Relaxed structures from a DFT study of these cases:
- bis(ethylcyclopentadienyl)ruthenium adsorbed on a full inhibitor layer of butanethiol (bound by BuSH → C4H9S* + ½ H2; 5.7 per nm²) on Ru(0001), with a quarter layer of O in hcp hollows (2×2)
- the reaction Ru(EtCp)2 → C14H17Ru* + H* (by C-H scission, with the H going to the surface's O; Ru(EtCp)2 = bis(ethylcyclopentadienyl)ruthenium) at a full inhibitor layer of butanethiol (bound by BuSH → C4H9S* + ½ H2; 5.7 per nm²) on Ru(0001), with a quarter layer of O in hcp hollows (2×2)
- the reaction Ru(EtCp)2 → C14H17Ru* + H* (by C-H scission, on the surface's metal atoms; Ru(EtCp)2 = bis(ethylcyclopentadienyl)ruthenium) at a full inhibitor layer of butanethiol (bound by BuSH → C4H9S* + ½ H2; 5.7 per nm²) on Ru(0001), with a quarter layer of O in hcp hollows (2×2)
- the reaction [C4H9S]* + Ru(EtCp)2 → EtCp* + [C4H9S]Ru(EtCp) (Ru(EtCp)2 = bis(ethylcyclopentadienyl)ruthenium) at a full inhibitor layer of butanethiol (bound by BuSH → C4H9S* + ½ H2; 5.7 per nm²) on Ru(0001), with a quarter layer of O in hcp hollows (2×2)
- bis(ethylcyclopentadienyl)ruthenium adsorbed on a full inhibitor layer of butanethiol (bound by BuSH → C4H9S* + ½ H2; 5.7 per nm²), less one molecule per cell, on Ru(0001), with a quarter layer of O in hcp hollows (2×2)
- the reaction Ru(EtCp)2 → C14H17Ru* + H* (by C-H scission, on the surface's metal atoms; Ru(EtCp)2 = bis(ethylcyclopentadienyl)ruthenium) at a full inhibitor layer of butanethiol (bound by BuSH → C4H9S* + ½ H2; 5.7 per nm²), less one molecule per cell, on Ru(0001), with a quarter layer of O in hcp hollows (2×2)
- the reaction Ru(EtCp)2 → C14H17Ru* + H* (by C-H scission, with the H going to the surface's O; Ru(EtCp)2 = bis(ethylcyclopentadienyl)ruthenium) at a full inhibitor layer of butanethiol (bound by BuSH → C4H9S* + ½ H2; 5.7 per nm²), less one molecule per cell, on Ru(0001), with a quarter layer of O in hcp hollows (2×2)
- the reaction [C4H9S]* + Ru(EtCp)2 → EtCp* + [C4H9S]Ru(EtCp) (Ru(EtCp)2 = bis(ethylcyclopentadienyl)ruthenium) at a full inhibitor layer of butanethiol (bound by BuSH → C4H9S* + ½ H2; 5.7 per nm²), less one molecule per cell, on Ru(0001), with a quarter layer of O in hcp hollows (2×2)

They can include metastable forms and reference structures, such as a clean host or a free molecule. Learned potentials proposed many of the starting structures, and made any amorphous part.

A slab (C50H99O7Ru113S9), relaxed in r2SCAN+rVV10 with the first 56 atoms held:
278
Lattice="14.2712 0 0 -7.1356 12.3592 0 0 0 35" pbc="T T F"
Ru 4.077 0.589 6
Ru 11.213 0.589 6
Ru -0.51 1.471 6
Ru 6.626 1.471 6
Ru 2.039 2.354 6
Ru 9.174 2.354 6
Ru 4.587 3.237 6
Ru 11.723 3.237 6
Ru 0 4.12 6
Ru 7.136 4.12 6
Ru 2.548 5.003 6
Ru 9.684 5.003 6
Ru -2.039 5.885 6
Ru 5.097 5.885 6
Ru 0.51 6.768 6
Ru 7.645 6.768 6
Ru -4.078 7.651 6
Ru 3.058 7.651 6
Ru -1.529 8.534 6
Ru 5.607 8.534 6
Ru 1.019 9.417 6
Ru 8.155 9.417 6
Ru -3.568 10.299 6
Ru 3.568 10.299 6
Ru -1.019 11.182 6
Ru 6.116 11.182 6
Ru -5.606 12.065 6
Ru 1.529 12.065 6
Ru 5.606 0.294 8.126
Ru 12.742 0.294 8.126
Ru 1.019 1.177 8.126
Ru 8.155 1.177 8.126
Ru 3.568 2.06 8.126
Ru 10.703 2.06 8.126
Ru -1.019 2.943 8.126
Ru 6.116 2.943 8.126
Ru 1.529 3.826 8.126
Ru 8.665 3.826 8.126
Ru 4.078 4.708 8.126
Ru 11.213 4.708 8.126
Ru -0.51 5.591 8.126
Ru 6.626 5.591 8.126
Ru 2.039 6.474 8.126
Ru 9.174 6.474 8.126
Ru -2.549 7.357 8.126
Ru 4.587 7.357 8.126
Ru 0 8.239 8.126
Ru 7.136 8.239 8.126
Ru -4.587 9.122 8.126
Ru 2.548 9.122 8.126
Ru -2.039 10.005 8.126
Ru 5.097 10.005 8.126
Ru 0.51 10.888 8.126
Ru 7.645 10.888 8.126
Ru -4.077 11.771 8.126
Ru 3.058 11.771 8.126
Ru 4.088 0.588 10.229
Ru 11.219 0.602 10.239
Ru 6.652 1.448 10.225
Ru 9.17 2.327 10.229
Ru 11.743 3.213 10.224
Ru 4.562 3.259 10.243
Ru -0.013 4.124 10.239
Ru 7.141 4.147 10.213
Ru 9.675 5.036 10.24
Ru -2.016 5.909 10.225
Ru 5.109 5.887 10.233
Ru -4.091 7.646 10.239
Ru -1.502 8.515 10.234
Ru 1 9.403 10.24
Ru -3.592 10.315 10.234
Ru -0.999 11.207 10.214
Ru 6.118 11.181 10.24
Ru -0.53 1.49 10.261
Ru 2.035 2.364 10.27
Ru 2.562 4.995 10.28
Ru 0.504 6.8 10.26
Ru 7.662 6.755 10.274
Ru 3.056 7.666 10.267
Ru 5.612 8.541 10.276
Ru 8.136 9.419 10.278
Ru 3.58 10.278 10.269
Ru -5.598 12.043 10.275
Ru 1.519 12.097 10.253
Ru 5.709 0.216 12.306
Ru 0.995 1.188 12.32
Ru 3.57 2.1 12.328
Ru 10.786 2.057 12.303
Ru 6.154 2.906 12.253
Ru 8.638 3.854 12.266
Ru 11.227 4.683 12.258
Ru 6.715 5.505 12.345
Ru -0.593 5.688 12.325
Ru 1.999 6.507 12.329
Ru -2.489 7.318 12.299
Ru -4.593 9.178 12.324
Ru -2.021 9.982 12.257
Ru 0.46 10.948 12.3
Ru -4.115 11.688 12.348
Ru 3.032 11.807 12.306
Ru 12.678 0.327 12.351
Ru -1.088 2.852 12.423
Ru 1.608 3.834 12.391
Ru 4.051 4.639 12.382
Ru 4.598 7.371 12.351
Ru 7.176 8.209 12.449
Ru 2.629 9.139 12.399
Ru 5.049 9.913 12.376
Ru 7.728 10.882 12.416
Ru 9.2 6.328 12.528
Ru 8.106 1.091 12.736
Ru -0.109 8.196 12.741
O 4.133 0.552 13.42
O -0.068 4.189 13.446
H 7.646 6.76 13.367
O 9.302 2.508 13.526
O 5.164 5.838 13.515
O -4.025 7.725 13.494
O 6.074 11.14 13.488
O 1.081 9.587 13.555
S -0.365 1.477 14.236
S 6.506 1.947 14.303
S 3.033 3.586 14.258
S 10.23 5.003 14.325
S 4.017 8.893 14.266
S -5.1 10.8 14.32
S 0.85 6.72 14.35
S -1.68 9.158 14.395
S 2.089 12.138 14.414
C 7.1 8.258 14.704
H 6.162 7.724 14.858
H 6.95 9.325 14.862
H 2.263 0.754 14.978
H -1.086 11.392 15.081
H 6.957 4.12 15.247
H 3.343 5.796 15.164
H -2.032 6.059 15.191
H 4.346 11.078 15.201
H 10.072 1.897 15.288
H 8.512 6.754 15.338
H -3.48 12.134 15.393
C -4.57 12.176 15.444
H -0.221 3.54 15.492
C -0.931 10.405 15.526
C 7.12 3.098 15.602
C 3.513 4.803 15.578
C -3.051 5.933 15.566
H 1.359 8.753 15.55
C 4.448 10.085 15.625
H 0.146 10.248 15.569
H 11.076 0.527 15.75
C 10.043 0.872 15.655
C -0.022 2.496 15.742
H 4.591 4.68 15.703
H -3.493 6.922 15.696
C 8.126 7.717 15.694
H 8.192 2.962 15.753
C 1.366 7.699 15.82
H 8.996 8.379 15.751
H 5.51 9.907 15.797
H 1.05 2.384 15.918
H 2.398 7.411 16.018
H 5.222 2.785 16.555
H 11.688 4.154 16.682
H 1.675 4.678 16.67
H -0.58 7.584 16.706
H 2.616 10.197 16.744
H 8.22 0.943 16.773
H 12.38 2.183 16.751
C 6.285 2.759 16.824
C 11.157 5.099 16.837
H -2.637 10.536 16.846
C -0.828 2 16.927
C 2.745 4.538 16.851
C 3.654 9.886 16.896
C -1.563 10.322 16.909
C -5.031 12.069 16.875
H -6.093 12.322 16.947
C 9.279 0.762 16.964
H 13.549 0.913 17.025
H 10.112 4.819 17.015
C 0.456 7.37 16.99
H 6.478 1.724 17.114
H 2.871 3.492 17.144
C 7.59 7.425 17.086
H 5.484 8.14 17.093
H 2.898 1.657 17.19
H 0.496 6.293 17.185
H 3.613 8.824 17.16
H -4.929 11.041 17.225
H -1.483 9.306 17.306
H 2.201 12.1 17.348
H -1.042 12.317 17.468
H 4.007 0.39 17.595
C 6.274 7.617 17.602
C 2.958 0.688 17.695
H 9.644 2.756 17.675
H 6.294 4.697 17.707
H 3.102 6.471 17.731
H 0.201 11.152 17.809
H 4.304 11.722 17.828
C -0.881 11.307 17.853
C 9.785 1.729 18.025
C 6.532 3.674 18.002
C 3.215 5.417 18.001
H -1.472 5.87 17.982
H 9.315 6.343 17.982
H 10.864 1.598 18.141
H 4.286 5.268 18.144
C -2.557 5.807 18.067
C 8.291 6.653 18.069
H -2.914 6.845 18.087
H 0.774 9.205 18.063
C 4.283 10.652 18.059
C -0.371 2.676 18.22
H 0.723 2.678 18.243
H -0.666 3.731 18.204
H 5.327 10.335 18.164
H 7.597 3.681 18.253
C 0.821 8.131 18.263
H 1.862 7.925 18.527
H 7.584 11.337 18.708
C 6.151 6.947 18.861
H -4.245 10.137 18.865
H 4.645 3.245 18.958
C 7.41 6.334 19.148
Ru 7.673 8.438 19.131
C 2.623 0.871 19.169
C 5.706 3.265 19.211
H 1.39 5.233 19.155
H -1.116 8.033 19.248
H 1.576 1.127 19.323
H 8.017 1.594 19.27
H 11.622 4.049 19.33
C 2.468 5.122 19.293
H 2.473 10.603 19.265
C -1.349 11.224 19.297
C 9.102 1.532 19.371
C -2.931 5.103 19.365
C 3.544 10.406 19.367
C 7.89 10.592 19.422
H -2.418 11.425 19.383
H 13.652 0.942 19.502
C -0.897 2 19.48
H 12.286 2.047 19.547
H 10.262 5.146 19.543
H 5.263 6.898 19.474
C -0.07 7.795 19.453
C -5.1 9.963 19.5
H 3.229 1.673 19.594
H 5.971 2.261 19.555
H 2.647 4.096 19.623
H -0.023 6.732 19.7
H 3.659 9.366 19.685
H -1.165 10.233 19.714
H 9.338 0.551 19.789
H -4.321 12.332 19.753
H -0.826 11.95 19.925
H 5.835 3.953 20.05
H 7.647 5.727 20.01
H 9.413 2.289 20.095
H 2.773 5.791 20.101
H -2.434 5.554 20.227
H -3.337 7.953 20.199
H 3.921 11.045 20.17
H 0.234 8.355 20.34
H -0.491 2.468 20.38
C 7.077 10.065 20.466
C -5.115 9.034 20.588
H 6.055 10.339 20.676
C -3.955 8.223 21.061
C 7.853 9.104 21.181
H 9.956 7.283 21.489
H -2.73 9.908 21.672
H 7.518 8.518 22.025
C -3.106 8.972 22.09
H -2.25 8.371 22.404
H -3.695 9.216 22.976

A slab (C50H99O7Ru113S9), relaxed in r2SCAN+rVV10 with the first 56 atoms held:
278
Lattice="14.2712 0 0 -7.1356 12.3592 0 0 0 35" pbc="T T F"
Ru 4.077 0.589 6
Ru 11.213 0.589 6
Ru -0.51 1.471 6
Ru 6.626 1.471 6
Ru 2.039 2.354 6
Ru 9.174 2.354 6
Ru 4.587 3.237 6
Ru 11.723 3.237 6
Ru 0 4.12 6
Ru 7.136 4.12 6
Ru 2.548 5.003 6
Ru 9.684 5.003 6
Ru -2.039 5.885 6
Ru 5.097 5.885 6
Ru 0.51 6.768 6
Ru 7.645 6.768 6
Ru -4.078 7.651 6
Ru 3.058 7.651 6
Ru -1.529 8.534 6
Ru 5.607 8.534 6
Ru 1.019 9.417 6
Ru 8.155 9.417 6
Ru -3.568 10.299 6
Ru 3.568 10.299 6
Ru -1.019 11.182 6
Ru 6.116 11.182 6
Ru -5.606 12.065 6
Ru 1.529 12.065 6
Ru 5.606 0.294 8.126
Ru 12.742 0.294 8.126
Ru 1.019 1.177 8.126
Ru 8.155 1.177 8.126
Ru 3.568 2.06 8.126
Ru 10.703 2.06 8.126
Ru -1.019 2.943 8.126
Ru 6.116 2.943 8.126
Ru 1.529 3.826 8.126
Ru 8.665 3.826 8.126
Ru 4.078 4.708 8.126
Ru 11.213 4.708 8.126
Ru -0.51 5.591 8.126
Ru 6.626 5.591 8.126
Ru 2.039 6.474 8.126
Ru 9.174 6.474 8.126
Ru -2.549 7.357 8.126
Ru 4.587 7.357 8.126
Ru 0 8.239 8.126
Ru 7.136 8.239 8.126
Ru -4.587 9.122 8.126
Ru 2.548 9.122 8.126
Ru -2.039 10.005 8.126
Ru 5.097 10.005 8.126
Ru 0.51 10.888 8.126
Ru 7.645 10.888 8.126
Ru -4.077 11.771 8.126
Ru 3.058 11.771 8.126
Ru 4.09 0.589 10.232
Ru 11.218 0.602 10.236
Ru 6.65 1.446 10.237
Ru 9.169 2.326 10.227
Ru 11.742 3.216 10.22
Ru -0.009 4.125 10.238
Ru 7.14 4.143 10.214
Ru 9.675 5.037 10.239
Ru -2.017 5.912 10.224
Ru 5.11 5.885 10.232
Ru -4.088 7.643 10.229
Ru -1.502 8.516 10.233
Ru 1.001 9.405 10.242
Ru -3.588 10.321 10.23
Ru -1.001 11.21 10.219
Ru 6.12 11.183 10.235
Ru -0.528 1.488 10.26
Ru 2.038 2.358 10.28
Ru 4.562 3.254 10.25
Ru 2.564 4.993 10.279
Ru 0.507 6.8 10.256
Ru 7.662 6.753 10.269
Ru 3.057 7.667 10.265
Ru 5.611 8.542 10.272
Ru 8.131 9.424 10.265
Ru 3.579 10.28 10.268
Ru -5.594 12.044 10.287
Ru 1.516 12.097 10.255
Ru 5.688 0.218 12.329
Ru 12.679 0.322 12.339
Ru 0.977 1.188 12.334
Ru 10.784 2.057 12.298
Ru 6.154 2.905 12.269
Ru 8.64 3.853 12.263
Ru 11.227 4.685 12.256
Ru 6.721 5.503 12.339
Ru -0.59 5.692 12.319
Ru 2.002 6.507 12.325
Ru -2.487 7.32 12.3
Ru 4.601 7.376 12.347
Ru -4.589 9.149 12.281
Ru -2.022 9.977 12.257
Ru 0.456 10.959 12.307
Ru 3.028 11.812 12.307
Ru 3.57 2.092 12.353
Ru -1.092 2.861 12.405
Ru 1.615 3.832 12.39
Ru 4.053 4.639 12.378
Ru 7.178 8.209 12.441
Ru 2.633 9.142 12.393
Ru 5.056 9.921 12.375
Ru 7.742 10.864 12.42
Ru -4.105 11.683 12.378
Ru 9.205 6.33 12.53
Ru -0.104 8.197 12.733
Ru 8.091 1.092 12.758
O -0.06 4.193 13.429
H 7.65 6.759 13.36
O 4.118 0.553 13.484
O 9.304 2.509 13.523
O 5.171 5.842 13.499
O -4.024 7.735 13.501
O 1.087 9.59 13.547
O 6.09 11.146 13.495
S -0.446 1.541 14.241
S 3.046 3.596 14.275
S 10.238 5.002 14.323
S 0.85 6.716 14.343
S 4.021 8.888 14.253
S -5.087 10.814 14.3
S 6.511 1.985 14.353
S -1.667 9.149 14.389
S 2.121 12.156 14.427
C 7.111 8.269 14.688
H 6.957 9.335 14.85
H 2.043 0.784 14.878
H 6.178 7.73 14.864
H 3.41 5.816 15.14
H -1.242 11.385 15.129
H 7.076 4.161 15.23
H -2.008 6.011 15.204
H 4.34 11.06 15.213
H 10.15 1.912 15.274
H 8.491 6.743 15.329
H 0.174 10.385 15.385
H -0.448 3.609 15.499
C -0.91 10.408 15.495
C -5.179 12.227 15.459
C 10.127 0.887 15.641
C 7.223 3.142 15.6
H 4.707 4.716 15.584
C 3.622 4.83 15.551
C -3.034 5.916 15.569
H 9.057 8.363 15.642
H 1.276 8.738 15.598
C 4.446 10.062 15.625
H 11.161 0.536 15.696
C -0.066 2.61 15.714
H 8.297 2.977 15.686
H -3.448 6.918 15.689
C 8.16 7.738 15.655
H 1.024 2.667 15.752
C 1.366 7.677 15.824
H 5.508 9.886 15.798
H -6.183 12.175 15.889
H 2.422 7.452 15.968
H -3.124 12.229 16.056
C -4.111 12.175 16.525
H 5.399 2.987 16.733
H 11.602 4.109 16.684
H 2.612 10.152 16.745
H 8.355 1.017 16.832
H 2.99 1.896 16.826
H 1.891 4.694 16.806
C 11.137 5.09 16.844
H -0.526 7.417 16.783
H 12.538 2.028 16.927
C 6.478 2.889 16.901
C 2.977 4.6 16.895
C 3.65 9.84 16.89
C -1.333 10.192 16.938
C 9.41 0.775 16.975
C -0.642 2.028 16.988
H 10.078 4.885 17.041
C 0.529 7.25 17.018
H -2.421 10.242 17.017
H -0.347 0.978 17.1
C 7.69 7.535 17.082
H 5.545 8.131 17.119
H 3.614 8.773 17.133
H -4.179 11.233 17.068
H 6.627 1.85 17.211
H 3.171 3.583 17.237
H 0.629 6.17 17.169
H -1.053 9.194 17.272
H 2.293 12.1 17.322
C 2.812 1.013 17.442
H -1.004 12.231 17.478
H 3.361 6.588 17.637
C 6.386 7.702 17.637
H 1.758 1.054 17.728
H 9.928 2.717 17.736
H 6.727 4.858 17.693
H 0.399 11.217 17.669
C -0.684 11.244 17.828
H 4.311 11.652 17.863
C 6.912 3.83 18.011
H 4.598 5.43 18.022
C 3.516 5.553 17.953
H -1.423 5.754 17.956
H 9.512 6.639 17.992
C 9.994 1.674 18.057
C -2.508 5.757 18.064
H -2.792 6.817 18.095
C 8.475 6.895 18.096
H 0.873 9.058 18.14
H 5.331 10.255 18.146
C 4.288 10.576 18.065
H -6.226 11.5 18.055
H 11.06 1.46 18.172
C -0.187 2.82 18.215
H 0.893 2.983 18.158
H -0.641 3.815 18.185
H 7.996 3.757 18.153
C 0.91 7.978 18.306
H 4.72 1.075 18.482
H 1.95 7.758 18.555
C 3.653 1.069 18.703
H -3.946 10.14 18.669
C -6.055 10.888 18.924
C 6.355 7.147 18.956
Ru 7.81 8.74 18.999
H 5.118 3.665 19.21
H 1.784 5.4 19.246
C 7.658 6.63 19.238
C -4.857 10.178 19.246
H 8.221 1.623 19.298
H 3.43 1.976 19.272
C 6.196 3.55 19.324
C 2.87 5.314 19.31
H -1.014 7.915 19.318
H 2.5 10.527 19.305
C -0.983 11.09 19.311
H 3.441 0.219 19.354
C 9.299 1.488 19.398
H 11.646 4.017 19.352
C -2.902 5.073 19.366
C 3.567 10.293 19.375
C -0.515 2.124 19.529
H 10.289 5.124 19.524
C 0.022 7.611 19.489
H -2.056 11.036 19.496
H 0.023 1.176 19.609
H 12.688 1.904 19.614
H 5.497 7.103 19.609
H 3.655 9.235 19.64
H 6.37 2.527 19.667
H 3.092 4.31 19.681
H 0.017 6.533 19.665
H -0.533 10.182 19.714
H 9.469 0.483 19.79
H -0.594 11.936 19.884
C 7.269 10.634 19.961
H 6.273 11.041 20.024
H 9.657 2.204 20.142
H 6.522 4.228 20.114
H 3.218 6.028 20.061
H 7.968 6.13 20.143
H -2.414 5.536 20.228
H 3.979 10.876 20.202
H -0.235 2.74 20.386
H 0.367 8.094 20.406
H -3.355 8.209 20.448
C -5.058 9.471 20.473
C 7.88 9.761 20.911
C -4.031 8.653 21.187
H 9.751 7.821 21.701
H -2.718 10.309 21.695
H 7.419 9.378 21.81
C -3.227 9.482 22.192
H -2.473 8.87 22.689
H -3.881 9.904 22.957
